Computed values

[scalar-relativistic CCSD(T)] two-atom system of uncharged Be and Br in free space, lowest-lying state found, central collision (b = 0), energy in the centre-of-mass frame (remark: not checked against measurements): minimum interatomic separation R_min in a collision at 1 eV = 1.453 angstrom, minimum interatomic separation R_min in a collision at 3 eV = 1.384 angstrom, minimum interatomic separation R_min in a collision at 10 eV = 1.233 angstrom, minimum interatomic separation R_min in a collision at 30 eV = 1.023 angstrom, minimum interatomic separation R_min in a collision at 100 eV = 0.739 angstrom, minimum interatomic separation R_min in a collision at 300 eV = 0.520 angstrom